First-principles data

Within r²SCAN+D3(BJ), PtSSe (R-3m, rhombohedral) (+1.8% shear strain between [1-100] and [0001]) (remark: without LO-TO splitting) is found to have a highest phonon wavenumber at q = 0 (without LO–TO splitting) of 336 cm-1. MgScV2N (P4/mmm) was studied in DFT-PBEsol, where its incompressibility equals 151 GPa. fluorite-type NiSi<sub>2</sub> (+1.5% biaxial strain in the (110) plane) was studied in hybrid DFT (HSE06), where its density of states within about 0.2 eV of the Fermi energy equals 0.242 states/eV per atom, its ⟨v<sub>F</sub>⟩ equals 7.543 10⁵ m/s, its strain energy E<sub>s</sub> equals 4.826 meV/atom and its mean biaxial stress (tension positive) equals 4.132 GPa. Within DFT-PBEsol, ZnMg<sub>3</sub>Si<sub>2</sub>O<sub>8</sub> (Cm, monoclinic) (+1% uniaxial strain along [001]) is found to have a wavenumber of the lowest-lying optical phonon at the Brillouin zone centre (negative if imaginary) of 72.71 cm-1. SnAgZr (I4mm, tetragonal) was studied in DFT (r2SCAN), where its E<sub>form</sub> equals -0.12 eV atom⁻¹. Within DFT (r2SCAN), PbInI<sub>2</sub>Br (Cm, monoclinic) is found to have a first-shell ⟨d⟩ at the Pb site of 3.138 Å. Within DFT-PBEsol, BiMgAsO<sub>4</sub> (Cm, monoclinic) is found to have a V/N of 14.1 Å³/atom. Ni<sub>2</sub>ScBaSi<sub>2</sub> (P4mm, tetragonal) was studied in DFT (r2SCAN), where its wavenumber of the lowest-lying optical phonon at the Brillouin zone centre (negative if imaginary) equals 96.13 cm-1.